We ran HSE06 on r2SCAN geometries on an In atom (bonded to 6 O at 2.12 to 2.42 Å) in amorphous In-Zn mixed oxide with a molar In-to-Zn ratio of 2:1 (non-defective cell, melt-quench realization 8) (remark: such values missed their lab check, which had only other elements; a learned potential made the glass) and found that its quadrupole coupling C_Q of ¹¹⁵In is 117 MHz. When an In atom (bonded to 6 O; to 5 O without the defect; 3.92 Å from the defect) at an O vacancy holding one H (charge -1; as H on metal; the missing O was bonded to 1 In, 2 Ga and 1 Zn; nearest metals Ga at 1.6 Å, Ga at 1.8 Å, Zn at 2.5 Å, In at 2.8 Å and Ga at 3.3 Å) in amorphous 2:3:1 indium-gallium-zinc oxide is calculated with HSE06 on r2SCAN geometries (remark: such values missed their lab check, which had only other elements; a learned potential made the glass; metals trap two of the electrons, and in HSE06 such forms are almost never as stable as charge +1), the quadrupole coupling C_Q of ¹¹⁵In is -210 MHz. We ran r2SCAN meta-GGA on an In atom (bonded to 6 O; to 5 O without the defect; 3.97 Å from the defect) at interstitial H (charge +1; as a hydroxyl; nearest metals In at 2.5 Å, In at 2.6 Å, In at 2.8 Å, Ga at 2.8 Å and In at 3.1 Å) in amorphous In-Ga mixed oxide with a molar In-to-Ga ratio of 2:1 (remark: such values missed their lab check, which had only other elements; a learned potential made the glass) and found that its quadrupole coupling C_Q of ¹¹⁵In is 323 MHz and its field-gradient asymmetry η is 0.75. When an In atom (bonded to 4 O; 3.67 Å from the defect) at an O vacancy (charge 0; the missing O was bonded to 3 In and 1 Ga; nearest metals In at 1.7 Å, In at 2.0 Å, Ga at 2.4 Å, In at 2.7 Å and In at 3.6 Å) in amorphous In-Ga oxide (In:Ga = 3:1) is calculated with LAK on r2SCAN geometries (remark: such values missed their lab check, which had only other elements; a learned potential made the glass), the quadrupole coupling C_Q of ¹¹⁵In is 197 MHz. When an In atom (bonded to 5 O; 3.75 Å from the defect) at an O vacancy holding two H (charge +2; as one H on metal and a hydroxyl; the missing O was bonded to 3 In and 1 Ga; nearest metals In at 2.1 Å, In at 2.2 Å, Ga at 2.4 Å, In at 2.4 Å and Ga at 3.7 Å) in amorphous 3:2:1 indium-gallium-zinc oxide is calculated with LAK on r2SCAN geometries (remark: such values missed their lab check, which had only other elements; a learned potential made the glass), the quadrupole coupling C_Q of ¹¹⁵In is 230 MHz. When an In atom (bonded to 6 O; to 5 O without the defect; 2.96 Å from the defect) at interstitial H (charge -1; as H on metal; nearest metals Ga at 1.6 Å, Ga at 1.8 Å, Ga at 2.8 Å, In at 3.0 Å and Ga at 3.2 Å) in amorphous 1:2:1 indium-gallium-zinc oxide is calculated with HSE06 on r2SCAN geometries (remark: such values missed their lab check, which had only other elements; a learned potential made the glass; usually not the lowest form at this charge; the sign means little, as η is near 1), the quadrupole coupling C_Q of ¹¹⁵In is -254 MHz. When an In atom (bonded to 4 O; 3.74 Å from the defect) at an O vacancy (charge +2; the missing O was bonded to 2 Ga and 1 Zn; nearest metals Zn at 2.6 Å, Ga at 2.9 Å, Ga at 3.0 Å, Zn at 3.1 Å and Zn at 3.2 Å) in amorphous In-Ga-Zn oxide (In:Ga:Zn = 1:1:2) is calculated with HSE06 on r2SCAN geometries (remark: such values missed their lab check, which had only other elements; a learned potential made the glass; includes a lasting rearrangement of the glass), the quadrupole coupling C_Q of ¹¹⁵In is 283 MHz. We ran r2SCAN meta-GGA on an In atom (bonded to 5 O; 3.29 Å from the defect) at interstitial H (charge +1; as a hydroxyl; nearest metals Ga at 2.4 Å, In at 2.5 Å, In at 2.5 Å, Zn at 2.7 Å and Ga at 2.9 Å) in amorphous 1:3:2 indium-gallium-zinc oxide (remark: such values missed their lab check, which had only other elements; a learned potential made the glass) and found that its quadrupole coupling C_Q of ¹¹⁵In is 258 MHz and its field-gradient asymmetry η is 0.59. When an In atom (bonded to 6 O; 3.55 Å from the defect) at an O vacancy (charge +2; the missing O was bonded to 2 In and 2 Zn; nearest metals In at 2.4 Å, In at 2.7 Å, Zn at 2.7 Å, Zn at 2.7 Å and Zn at 2.7 Å) in amorphous In-Zn mixed oxide with a molar In-to-Zn ratio of 1:1 is calculated with r2SCAN meta-GGA (remark: such values missed their lab check, which had only other elements; a learned potential made the glass), the quadrupole coupling C_Q of ¹¹⁵In is -206 MHz and the field-gradient asymmetry η is 0.63. When an In atom (with a share of the trapped electrons; neighbours O at 2.17, 2.20, 2.25 and 2.27 Å; nearest metal In at 2.98 Å; 1.91 Å from the defect) at an O vacancy holding one H (charge -1; as H on metal; the missing O was bonded to 4 In; nearest metals In at 1.7 Å, In at 1.9 Å, In at 2.6 Å, In at 2.6 Å and In at 4.0 Å) in amorphous In-Ga-Zn oxide (In:Ga:Zn = 10:1:1) is calculated with HSE06 on r2SCAN geometries (remark: such values missed their lab check, which had only other elements; a learned potential made the glass; it may ionize in a larger cell; metals trap two of the electrons, and in HSE06 such forms are almost never as stable as charge +1), the quadrupole coupling C_Q of ¹¹⁵In is 135 MHz and the field-gradient asymmetry η is 0.45. We ran HSE06 on r2SCAN geometries on an In atom (bonded to 5 O and 1 H; to 5 O without the defect; 2.38 Å from the defect) at interstitial H (charge -1; as H on metal; nearest metals Ga at 1.8 Å, In at 2.1 Å, In at 2.4 Å, In at 3.3 Å and Ga at 3.5 Å) in amorphous In-Ga oxide (In:Ga = 1:2) (remark: such values missed their lab check, which had only other elements; a learned potential made the glass; usually not the lowest form at this charge; includes a lasting rearrangement of the glass) and found that its quadrupole coupling C_Q of ¹¹⁵In is -245 MHz. When an In atom (with a share of the trapped electrons; neighbours O at 2.13, 2.26, 2.32, 2.33 and 2.60 Å; nearest metal In at 2.93 Å; 2.01 Å from the defect) at an O vacancy with one H 4.2 Å away (charge -1; as H on metal; the missing O was bonded to 2 In, 1 Ga and 1 Zn; the metals nearest to the vacant site are In at 1.6 Å, In at 2.0 Å, Zn at 2.2 Å, Ga at 3.3 Å and Ga at 3.4 Å) in amorphous-phase InGaZnO<sub>4</sub> is calculated with HSE06 on r2SCAN geometries (remark: such values missed their lab check, which had only other elements; a learned potential made the glass; metals trap two of the electrons, and in HSE06 such forms are almost never as stable as charge +1), the quadrupole coupling C_Q of ¹¹⁵In is -290 MHz and the field-gradient asymmetry η is 0.81. We ran LAK on r2SCAN geometries on an In atom (bonded to 5 O; 3.10 Å from the defect) at interstitial H (charge +1; as a hydroxyl; nearest metals In at 2.6 Å, In at 2.7 Å, In at 2.7 Å, In at 2.8 Å and In at 2.8 Å) in amorphous In-Zn oxide (In:Zn = 5:1) (remark: such values missed their lab check, which had only other elements; a learned potential made the glass) and found that its quadrupole coupling C_Q of ¹¹⁵In is 214 MHz. We ran r2SCAN meta-GGA on an In atom (bonded to 5 O; 3.08 Å from the defect) at an O vacancy (charge +2; the missing O was bonded to 1 In and 3 Zn; nearest metals Zn at 2.2 Å, Zn at 2.2 Å, Zn at 2.3 Å, In at 2.4 Å and Zn at 3.0 Å) in amorphous In-Ga-Zn oxide (In:Ga:Zn = 1:3:6) (remark: such values missed their lab check, which had only other elements; a learned potential made the glass; includes a lasting rearrangement of the glass) and found that its quadrupole coupling C_Q of ¹¹⁵In is -363 MHz and its field-gradient asymmetry η is 0.04. We ran HSE06 on r2SCAN geometries on an In atom (bonded to 5 O; 3.19 Å from the defect) at an O vacancy (charge +2; the missing O was bonded to 2 In and 1 Zn; nearest metals Zn at 2.3 Å, In at 2.3 Å, In at 2.8 Å, In at 3.1 Å and In at 3.2 Å) in amorphous 2:1:3 indium-gallium-zinc oxide (remark: such values missed their lab check, which had only other elements; a learned potential made the glass) and found that its quadrupole coupling C_Q of ¹¹⁵In is -266 MHz. When an In atom (bonded to 6 O at 2.11 to 2.32 Å) in amorphous In-Ga mixed oxide with a molar In-to-Ga ratio of 1:5 (non-defective cell, melt-quench realization 4) is calculated with r2SCAN meta-GGA (remark: such values missed their lab check, which had only other elements; a learned potential made the glass), the quadrupole coupling C_Q of ¹¹⁵In is -218 MHz and the field-gradient asymmetry η is 0.53. When an In atom (bonded to 6 O at 2.12 to 2.33 Å) in amorphous In-Ga mixed oxide with a molar In-to-Ga ratio of 1:1 (non-defective cell, melt-quench realization 6) is calculated with HSE06 on r2SCAN geometries (remark: such values missed their lab check, which had only other elements; a learned potential made the glass; the sign means little, as η is near 1), the quadrupole coupling C_Q of ¹¹⁵In is 163 MHz. We ran r2SCAN meta-GGA on an In atom (bonded to 5 O at 2.07 to 2.21 Å) in amorphous 4:1:1 indium-gallium-zinc oxide (non-defective cell, melt-quench realization 5) (remark: such values missed their lab check, which had only other elements; a learned potential made the glass) and found that its quadrupole coupling C_Q of ¹¹⁵In is 237 MHz and its field-gradient asymmetry η is 0.36. We ran r2SCAN meta-GGA on an In atom (bonded to 6 O at 2.09 to 2.32 Å) in amorphous 5:1:6 indium-gallium-zinc oxide (non-defective cell, melt-quench realization 6) (remark: such values missed their lab check, which had only other elements; a learned potential made the glass) and found that its quadrupole coupling C_Q of ¹¹⁵In is -153 MHz and its field-gradient asymmetry η is 0.73. We ran HSE06 on r2SCAN geometries on an In atom (bonded to 5 O; 3.13 Å from the defect) at interstitial H (charge +1; as a hydroxyl; nearest metals Zn at 2.3 Å, Zn at 2.5 Å, In at 2.6 Å, In at 2.8 Å and In at 2.8 Å) in amorphous 3:1:1 indium-gallium-zinc oxide (remark: such values missed their lab check, which had only other elements; a learned potential made the glass; includes a lasting rearrangement of the glass) and found that its quadrupole coupling C_Q of ¹¹⁵In is 298 MHz. We ran r2SCAN meta-GGA on an In atom (bonded to 5 O at 2.12 to 2.18 Å) in amorphous In-Ga-Zn oxide (In:Ga:Zn = 1:4:1) (defect-free, quenched sample 5) (remark: such values missed their lab check, which had only other elements; a learned potential made the glass) and found that its quadrupole coupling C_Q of ¹¹⁵In is -189 MHz and its field-gradient asymmetry η is 0.80. We ran HSE06 on r2SCAN geometries on an In atom (bonded to 5 O at 2.05 to 2.29 Å) in amorphous 5:1:3 indium-gallium-zinc oxide (non-defective cell, melt-quench realization 6) (remark: such values missed their lab check, which had only other elements; a learned potential made the glass) and found that its quadrupole coupling C_Q of ¹¹⁵In is 375 MHz. When an In atom (bonded to 5 O at 2.02 to 2.32 Å) in amorphous-phase In<sub>2</sub>O<sub>3</sub> (non-defective cell, melt-quench realization 5) is calculated with HSE06 on r2SCAN geometries (remark: such values missed their lab check, which had only other elements; a learned potential made the glass), the quadrupole coupling C_Q of ¹¹⁵In is -331 MHz.